Calculated properties

GLLB-SC predicts that 2H-WSSe (P6$_3$mc, #186) has a hole effective mass (harmonic mean over directions) of 0.731 m₀.
LDA predicts that the (010) surface of Mg4CdO5 (Immm) (6.5 Å film) has an avg. NN distance r$_{NN}$ of 2.105 Å, a film thickness (nucleus to nucleus) of 4.596 Å and a shortest interatomic distance of 2.045 Å.
PBE predicts that a neutral Se vacancy in a sheet of Sb2SSeTe (35-atom cell) (remark: doubtful) has a conduction band minimum below the vacuum level of 4.9 eV.
r2SCAN gives $\mathrm{Bi_{Si}}$ (next to 4 C) in trigonal ordered Ge$_{0.5}$SiSn$_{0.5}$C (P3m1, #156) (1 of 8 replaced) a D(E) averaged from about 0.4 eV below to about 0.4 eV above E$_F$ of 0.126 states/eV per atom.